DFT results

hydroxylated (001) face of monoclinic-phase HfO2 with bridge-bonded OH at an areal density of 7.6 nm⁻², band of the Hf-Cl stretch of Cl bonded to Hf (the higher in wavenumber of 2 such; one mode per cell) at the reacting site before the step O-H* + O-HfCl3* → (O)2HfCl2* + HCl (earlier: HfCl4 binds at O-H and loses Cl as HCl; one surface proton had also moved), 1.1 nm² per periodic cell
functional: DFT-PBEsol
remark: such values missed their lab check in r2SCAN+rVV10
harmonic normal-mode frequency: 343 cm-1

α-cristobalite SiO2(101) with 4.9 single silanols per nm², band of the O-H stretch of hydrogen-bonded OH bonded to Si (the lower in wavenumber of 2 such; one mode per cell) at the reacting site after the step Hf-O-H* + GaMe3 → Hf-O-GaMe2* + CH4 (earlier: HfCl4 binds at O-H and loses Cl as HCl, then H2O replaces the grafted group's Cl with OH, releasing HCl (three times)), 1.6 nm² cell
functional: r2SCAN+rVV10
remark: such values missed their lab check in r2SCAN+rVV10; the product may have lower forms
harmonic normal-mode frequency: 3046 cm-1
harmonic wavenumber ν̃ of the deuterated analogue (D instead of H): 2232 cm-1

amorphous InGaZnO4 with 6.9 OH per nm², band of the bend of OH bonded to Ga and In (the higher in wavenumber of 2 such; one mode per cell) at the reacting site before the step O-H* + O-SiMe2(NMe2)* → (O)2SiMe2* + HNMe2 (earlier: SiMe2(NMe2)2 binds at O-H and loses NMe2 as HNMe2), 1.2 nm² cell
functional: rev-vdW-DF2
remark: such values missed their lab check in r2SCAN+rVV10; one small patch, and a learned potential made the glass
harmonic normal-mode frequency: 1297 cm-1

GaP, N_P-Mg_Ga complex, charge -1, C3v symmetry, local vibrational mode: the 3rd highest of 3, in a phonon gap
functional: DFT-r2SCAN
remark: its lab check passed, but had no case like this
mode frequency (harmonic): 274 cm-1
harmonic frequency calculated in the 64-atom host supercell with one k-point: 273 cm-1
harmonic frequency with ²⁶Mg replacing ²⁴Mg at the defect's Mg site: 271 cm-1

zinc-blende GaSb (space group F-43m), vacancy of Sb next to interstitial H, charge +2, C3v symmetry, local vibrational mode: the highest of 2, mainly a stretch of Ga-H
functional: PBEsol at r2SCAN's lattice
harmonic frequency calculated in the 64-atom host supercell with one k-point: 1683 cm-1

β-Ga2O3 (space group C2/m), Si on Ga's site next to Ti on Ga's site, charge +1, at a 4-fold site of Ga and a 6-fold site of Ga, Cs symmetry, local vibrational mode: the 4th highest of 4, mostly of atoms other than the defect's Si
functional: DFT-r2SCAN
remark: its lab check passed, but had no case like this; may lie within the host's longitudinal optical band
mode frequency (harmonic): 831 cm-1
harmonic frequency with the defect's ²⁸Si replaced by ³⁰Si: 830 cm-1

hydroxylated monoclinic ZrO2(001), with 7.5 bridging OH per nm², band of the rock of CH3 bonded to Si (mixed with the antisymmetric Si-C stretch of CH3 bonded to Si; bend of OH bonded to two Zr; the 3rd highest in wavenumber of 3 such; 2 modes per cell) at the reacting site after the step O-H* + SiMe3(NMe2) → O-SiMe3* + HNMe2, 1.1 nm² cell
functional: r2SCAN+rVV10
remark: such values missed their lab check in r2SCAN+rVV10; the product may have lower forms
ω_harm (intensity-weighted mean): 680 cm-1
harmonic wavenumber ν̃ of the deuterated analogue (D instead of H): 531 cm-1

clean (110) surface of tungsten, gain peak (mostly the symmetric C-H stretch of CH3 bonded to C) in the infrared difference spectrum (after less before, reacting groups only, field normal to the surface, 20 cm-1 line width) of the step Ru(dmbd)(CO)3 → Ru(dmbd)(CO)2* + CO* (dmbd = 2,3-dimethylbutadiene), 1.1 nm² per periodic cell
functional: r2SCAN+rVV10
remark: such values missed their lab check in r2SCAN+rVV10; the product may have lower forms
harmonic normal-mode frequency: 3003 cm-1